DFT results

In3Au3PdSn2 [P3m1, trigonal] by r²SCAN => lattice constant a 4.566 Å, lattice constant c 11.63 Å
ZrWN2 [P-6] by r²SCAN => lattice constant a 5.273 Å, lattice constant c 5.863 Å